With rev-vdW-DF2 on r2SCAN+rVV10 geometries, we obtain for the reaction Si-O + H2 → Si-H + H-O of one molecule with one Si-O bond in low-density SiO$_{2}$ glass (at one 1.61 Å bond picked as typical, with the attacked Si bonded to 4 O, and the leaving O to 2 Si at an angle of 146° to the bond) (remark: barely checked against measurements; the glass is a bond-switching model; probably about 0.2 eV too low, to judge by coupled cluster on molecules; the attacked bond doesn't fully break) a transition-state energy (relative to the free gas and the empty glass) of 2.52 eV and an activation barrier (from the molecule's lowest state beside the bond) of 2.61 eV.
Calculations on the reaction Si-H + NH3 → Si-NH2 + H2 of one molecule with one Si-H bond in amorphous Si$_{52}$N$_{56}$H$_{16}$ (a model of Si-rich SiN:H at 13 at.% H concentration) (mean over 3 typical bonds) with r2SCAN+rVV10 (remark: barely checked against measurements; the glass is a bond-switching model; probably about 0.2 eV too low, to judge by coupled cluster on molecules; at some sites a higher saddle may lie on the way) yield a transition-state energy (relative to the free gas and the empty glass) of 1.41 eV.
With rev-vdW-DF2 on r2SCAN+rVV10 geometries, we obtain for the reaction Se-Se + HCl → Se-Cl + H-Se of one molecule with one Se-Se bond in As$_{2}$Se$_{3}$ glass (at one 2.33 Å bond picked as typical, with the attacked Se bonded to 1 Se and 1 As, and the leaving Se to 1 Se and 1 As at an angle of 108° to the bond) (remark: barely checked against measurements; a learned potential made the glass; probably about 0.2 eV too low, to judge by coupled cluster on molecules; the highest of 2 saddles; a higher saddle may lie on the way) a transition-state energy (relative to the free gas and the empty glass) of 0.74 eV and an activation barrier (from the molecule's lowest state beside the bond) of 1.06 eV.
Calculations on the reaction Ta-O + HBr → Ta-Br + H-O of one molecule with one Ta-O bond in Ta$_{2}$O$_{5}$ glass (lowest found in a search over such bonds) with r2SCAN on r2SCAN+rVV10 geometries (remark: barely checked against measurements; a learned potential made the glass; probably about 0.2 eV too low, to judge by coupled cluster on molecules; the search is unsure in glasses with a metal; the molecule may have easier ways to react; the attacked bond doesn't fully break) yield a transition-state energy (relative to the free gas and the empty glass) of 1.04 eV.
With PBE0-D3(BJ) on r2SCAN+rVV10 geometries, we obtain for the reaction Si-CH3 + H2S → Si-SH + CH4 of one molecule with one Si-CH3 bond in porous OSG low-k dielectric (SiCOH) with Si:CH3 = 3:2 (represented by Si$_{27}$C$_{18}$O$_{45}$H$_{54}$) (at one 1.84 Å bond picked for a low transition state, with the attacked Si bonded to 3 O and 1 C, and the leaving C to 3 H and 1 Si at angles of 111°, 111° and 112° to the bond) (remark: barely checked against measurements; the glass is a bond-switching model; probably about 0.2 eV too low, to judge by coupled cluster on molecules) a transition-state energy (relative to the free gas and the empty glass) of 2.10 eV and an activation barrier (from the molecule's lowest state beside the bond) of 2.47 eV.
Calculations on the reaction Si-O + H2 → Si-H + H-O of one molecule with one Si-O bond in Hf$_{2}$Si$_{2}$O$_{5}$N$_{2}$ glass (at one 1.64 Å bond picked for a low transition state, with the attacked Si bonded to 3 O and 1 N, and the leaving O to 1 Si and 2 Hf at angles of 90° and 138° to the bond) with r2SCAN+rVV10 (remark: barely checked against measurements; a learned potential made the glass; other bonds change too; probably about 0.2 eV too low, to judge by coupled cluster on molecules; the search is unsure in glasses with a metal; the attacked bond doesn't fully break) yield a transition-state energy (relative to the free gas and the empty glass) of 1.42 eV and an activation barrier (from the molecule's lowest state beside the bond) of 1.43 eV.
Calculations on the reaction Si-O + NH3 → Si-NH2 + H-O of one molecule with one Si-O bond in HfSiO$_{4}$ glass (at one 1.59 Å bond picked for a low product, with the attacked Si bonded to 4 O, and the leaving O to 1 Si and 1 Hf at an angle of 103° to the bond) with r2SCAN+rVV10 (remark: barely checked against measurements; a learned potential made the glass; probably about 0.2 eV too low, to judge by coupled cluster on molecules; the search is unsure in glasses with a metal; the highest of 2 saddles) yield a transition-state energy (relative to the free gas and the empty glass) of 0.65 eV and an activation barrier (from the molecule's lowest state beside the bond) of 1.07 eV.
Calculations on the etch step (*N)(*O)2Si(NH2) + HCl(g) → (*N)(*O)2SiCl + NH3(g) (HCl replacing NH2) on amorphous Si2N2O with 1.7 NH2, 3.4 OH and 3.4 NH per nm² (at the Si that starts bonded to O at 1.63, O at 1.64, N at 1.71 and N at 1.72 Å, whose 1.71 Å bond breaks, 1.18 nm² cell) with HSE06-D3(BJ)//r2SCAN+rVV10 (remark: r2SCAN+rVV10 missed its lab check on barriers; a higher saddle may lie on the way; its edge-sharing tetrahedra may be unusually reactive; one patch of a glass that a learned potential made; one site of one small amorphous model; the saddle covers only a later part of the step; the surface is metastable, as it has a lower form) yield a transition-state energy (relative to the separated reactants) of -0.11 eV.
With r2SCAN+rVV10, we obtain for the reaction Si-C + CH3OH → Si-OCH3 + H-C of one molecule with one Si-C bond in a-SiOCN (11 at.% H, Si$_{40}$O$_{40}$N$_{18}$C$_{10}$H$_{14}$ supercell) (at one 1.88 Å bond picked as typical, with the attacked Si bonded to 2 O, 1 N and 1 C, and the leaving C to 2 H and 2 Si at angles of 106°, 106° and 129° to the bond) (remark: barely checked against measurements; the glass is a bond-switching model; probably about 0.2 eV too low, to judge by coupled cluster on molecules) a transition-state energy (relative to the free gas and the empty glass) of 1.84 eV and an activation barrier (from the molecule's lowest state beside the bond) of 1.87 eV.
Calculations on the reaction Sn-O + H2O → Sn-OH + H-O of one molecule with one Sn-O bond in amorphous SnO2 (at one 1.93 Å bond picked for a low transition state, with the attacked Sn bonded to 5 O, and the leaving O to 2 Sn at an angle of 128° to the bond) with rev-vdW-DF2 on r2SCAN+rVV10 geometries (remark: barely checked against measurements; a learned potential made the glass; probably about 0.2 eV too low, to judge by coupled cluster on molecules; the search is unsure in glasses with a metal; the attacked bond doesn't fully break) yield a transition-state energy (relative to the free gas and the empty glass) of -0.19 eV.
Calculations on the reaction Si-O + NH3 → Si-NH2 + H-O of one molecule with one Si-O bond in amorphous SiOₓ with x = 1.5 (modelled as Si44O66) (at one 1.62 Å bond picked as typical, with the attacked Si bonded to 3 O and 1 Si, and the leaving O to 2 Si at an angle of 150° to the bond) with PBE0-D3(BJ) on r2SCAN+rVV10 geometries (remark: barely checked against measurements; the glass is a bond-switching model; probably about 0.2 eV too low, to judge by coupled cluster on molecules) yield a transition-state energy (relative to the free gas and the empty glass) of 1.95 eV and an activation barrier (from the molecule's lowest state beside the bond) of 2.44 eV.
With r2SCAN+rVV10, we obtain for the reaction Ge-O + CH3OH → Ge-OCH3 + H-O of one molecule with one Ge-O bond in amorphous GeO2 (lowest found in a search over such bonds) (remark: barely checked against measurements; a learned potential made the glass; probably about 0.2 eV too low, to judge by coupled cluster on molecules; the attacked bond doesn't fully break) a transition-state energy (relative to the free gas and the empty glass) of -0.26 eV.
Calculations on the reaction Ge-S + NH3 → Ge-NH2 + H-S of one molecule with one Ge-S bond in amorphous GeS2 (lowest found in a search over such bonds) with PBE0-D3(BJ) on r2SCAN+rVV10 geometries (remark: barely checked against measurements; a learned potential made the glass; probably about 0.2 eV too low, to judge by coupled cluster on molecules; the attacked bond doesn't fully break) yield a transition-state energy (relative to the free gas and the empty glass) of -0.28 eV.
Calculations on the reaction Ca-O + NH3 → Ca-NH2 + H-O of one molecule with one Ca-O bond in amorphous CaMgSi2O6 (mean over 3 typical bonds) with rev-vdW-DF2 on r2SCAN+rVV10 geometries (remark: barely checked against measurements; a learned potential made the glass; probably about 0.2 eV too low, to judge by coupled cluster on molecules; the search is unsure in glasses with a metal; many such bonds gave no path; at some sites the attacked bond doesn't fully break; at some sites it includes a lasting rearrangement of the glass; at some sites a higher saddle may lie on the way) yield a transition-state energy (relative to the free gas and the empty glass) of 1.95 eV.
Calculations on the reaction Si-O + CH3OH → Si-OCH3 + H-O of one molecule with one Si-O bond in amorphous SiO2 with one OH group to six Si (modelled as Si36O75H6) (at one 1.63 Å bond picked for a low transition state, with the attacked Si bonded to 4 O, and the leaving O to 2 Si at an angle of 136° to the bond) with r2SCAN on r2SCAN+rVV10 geometries (remark: barely checked against measurements; the glass is a bond-switching model; probably about 0.2 eV too low, to judge by coupled cluster on molecules) yield a transition-state energy (relative to the free gas and the empty glass) of 0.73 eV.
Calculations on the reaction Si-C + HBr → Si-Br + H-C of one molecule with one Si-C bond in a-SiC:H (42 at.% H, Si$_{40}$C$_{44}$H$_{60}$) (lowest found in a search over such bonds) with r2SCAN on r2SCAN+rVV10 geometries (remark: barely checked against measurements; the glass is a bond-switching model; probably about 0.2 eV too low, to judge by coupled cluster on molecules) yield a transition-state energy (relative to the free gas and the empty glass) of 0.85 eV.
Calculations on the reaction Si-O + H2 → Si-H + H-O of one molecule with one Si-O bond in La$_{2}$Si$_{2}$O$_{7}$ glass (at one 1.61 Å bond picked as typical, with the attacked Si bonded to 4 O, and the leaving O to 1 Si and 2 La at angles of 100° and 143° to the bond) with rev-vdW-DF2 on r2SCAN+rVV10 geometries (remark: barely checked against measurements; a learned potential made the glass; probably about 0.2 eV too low, to judge by coupled cluster on molecules; the search is unsure in glasses with a metal; the attacked bond doesn't fully break) yield a transition-state energy (relative to the free gas and the empty glass) of 2.39 eV.
With RPBE//r2SCAN+rVV10, we obtain for the ligand transfer F* + SiHCl(CH3)2 → Cl* + SiHF(CH3)2, which hands Cl to a top Y atom (originally bonded to 3 O and 3 F) on fluorinated (111) surface of cubic bixbyite Y$_{2}$O$_{3}$, 3.1 F atoms/nm² (1.94 nm² cell) (remark: r2SCAN+rVV10 missed its lab check on barriers) a transition-state energy (relative to the separated reactants) of 1.38 eV and a reverse barrier (from the adsorbed products) of 1.50 eV.
Calculations on the etch step (*Ge)(*Si)(*SiCl)SiCl + Cl(g) → (*Si)(*SiCl)SiCl2 + *Ge• (Cl• breaking the Si-Ge back bond, from the Si side; Ge in place of one of the site's Si neighbours) on Si(100)-(2×1) passivated with one Cl per dimer atom (two per dimer) (1.18 nm² cell) with HSE06-D3(BJ)//r2SCAN+rVV10 (remark: this method missed its lab check on barriers; its electronic state is in doubt; other bonds change too; semilocal DFT tends to lower or remove radicals' barriers; the etchant has already bound at the start; the path was followed in a higher electronic state; the saddle may be that of another motion; without the halogen atom's spin-orbit coupling) yield a transition-state energy (relative to the separated reactants) of -0.09 eV.
With PBE0-D3(BJ) on r2SCAN+rVV10 geometries, we obtain for the reaction Ge-Se + HCl → Ge-Cl + H-Se of one molecule with one Ge-Se bond in GeSe$_{2}$ glass (mean over 3 typical bonds) (remark: barely checked against measurements; a learned potential made the glass; probably about 0.2 eV too low, to judge by coupled cluster on molecules) a transition-state energy (relative to the free gas and the empty glass) of 1.11 eV and an activation barrier (from the molecule's lowest state beside the bond) of 1.06 eV.
Calculations on the reaction Si-Si + HCl → Si-Cl + H-Si of one molecule with one Si-Si bond in a-Si:H with 10 at.% H (H$_{12}$Si$_{108}$ model) (at one 2.41 Å bond picked as typical, with the attacked Si bonded to 4 Si, and the leaving Si to 4 Si at angles of 90°, 107° and 118° to the bond) with rev-vdW-DF2 on r2SCAN+rVV10 geometries (remark: barely checked against measurements; a learned potential made the glass; other bonds change too; some cells of the glass have a lower form; probably about 0.2 eV too low, to judge by coupled cluster on molecules; the highest of 2 saddles) yield a transition-state energy (relative to the free gas and the empty glass) of 0.35 eV.